Simulation summary

Task: estimate the SevenNet-l3i5 (machine-learned potential) result for LiMgLa2Ru2Si4 (C222, orthorhombic) ((001) in-plane biaxial strain of +1.5%).
Answer: strain energy E_s 3.318 meV per atom and average in-plane stress (tensile positive) 1.927 GPa